{"compound": "gas-phase reaction cyclo[CH(SiI3)CHCHCHCH] → cyclo[CH(SiI2)CHCHCHCH] + I", "method": "a collision-limit estimate on ωB97M-V//PBE0-D3(BJ) with Lindemann falloff", "remark": "not checked against measurements", "log10(k_max / s⁻¹) at 300 °C in 100 Pa N2, with k_max an upper bound on the rate constant": -8.7}
{"compound": "the gas-phase reaction MoOCl → MoO + Cl", "method": "a collision-limit estimate on ωB97M(2)//PBE0-D3(BJ) with Lindemann falloff", "remark": "not checked against measurements", "log10(k_max / s⁻¹) at 300 °C in 100 Pa N2, with k_max an upper bound on the rate constant": -32.7}
{"compound": "gas-phase reaction SiCl3I → SiCl3 + I", "method": "a collision-limit estimate on PBE0-D3(BJ) with Lindemann falloff", "remark": "not checked against measurements", "log10(k_max / s⁻¹) at 300 °C in 100 Pa N2, with k_max an upper bound on the rate constant": -11.2}
{"compound": "gas-phase reaction CHCOH → CHCO + H", "method": "a collision-limit estimate on ωB97M-V//PBE0-D3(BJ) with Lindemann falloff", "remark": "not checked against measurements", "log10(k_max / s⁻¹) at 300 °C in 100 Pa N2, with k_max an upper bound on the rate constant": -13.5}
{"compound": "gas-phase reaction Al(acac)Cl2 → Al(CH3)Cl2 + CH3C(O)CHCO", "system": "acac: acetylacetonate", "method": "transition-state theory on PBE0-D3(BJ) with Lindemann falloff", "remark": "the same calculation in ωB97M-V missed its lab check on main-group rates; the saddle lies below the separated products; a bond opens before this saddle, over an unknown barrier", "log10(k_max / s⁻¹) at 300 °C in 100 Pa N2, with k_max an upper bound on the rate constant": -12.0}
{"compound": "gas-phase reaction Al(CH3CH(CH2)CH3)2I → Al(CH3CH(CH2)CH3)I + CH3CH(CH2)CH3", "method": "a collision-limit estimate on CCSD(T)//PBE0-D3(BJ) with Lindemann falloff", "remark": "not checked against measurements", "log10(k_max / s⁻¹) at 300 °C in 100 Pa N2, with k_max an upper bound on the rate constant": -8.9}
{"compound": "the gas-phase reaction CH3CCC(CH3)O → CH3C(O)CCCH2 + H", "method": "a collision-limit estimate on ωB97M-V//PBE0-D3(BJ) with Lindemann falloff", "remark": "not checked against measurements", "log10(k_max / s⁻¹) at 300 °C in 100 Pa N2, with k_max an upper bound on the rate constant": -17.5}
{"compound": "gas-phase reaction Al(dmap)Cl2 → Al(dmap)Cl + Cl", "system": "dmap: 1-dimethylamino-2-propoxide", "method": "a collision-limit estimate on CCSD(T)//PBE0-D3(BJ) with Lindemann falloff", "remark": "not checked against measurements", "log10(k_max / s⁻¹) at 300 °C in 100 Pa N2, with k_max an upper bound on the rate constant": -30.4}
{"compound": "gas-phase reaction ZrI4 → ZrI3 + I", "method": "a collision-limit estimate on ωB97M(2)//PBE0-D3(BJ) with Lindemann falloff", "remark": "not checked against measurements", "log10(k_max / s⁻¹) at 300 °C in 100 Pa N2, with k_max an upper bound on the rate constant": -13.7}
{"compound": "the gas-phase reaction WOBr → WO + Br", "method": "a collision-limit estimate on ωB97M-V//PBE0-D3(BJ) with Lindemann falloff", "remark": "not checked against measurements; spin-orbit coupling is treated only roughly; a ground state's spin is unsure", "log10(k_max / s⁻¹) at 300 °C in 100 Pa N2, with k_max an upper bound on the rate constant": -23.1}
{"compound": "gas-phase reaction SiCl3OH → SiCl3O + H", "method": "a collision-limit estimate on CCSD(T)//PBE0-D3(BJ) with Lindemann falloff", "remark": "not checked against measurements", "log10(k_max / s⁻¹) at 300 °C in 100 Pa N2, with k_max an upper bound on the rate constant": -30.5}
{"compound": "gas-phase reaction BH2N(C(CH3)(NCH3))(CH3) → BHN(C(CH3)(NCH3))(CH3) + H", "method": "a collision-limit estimate on ωB97M(2)//PBE0-D3(BJ) with Lindemann falloff", "remark": "not checked against measurements", "log10(k_max / s⁻¹) at 300 °C in 100 Pa N2, with k_max an upper bound on the rate constant": -16.2}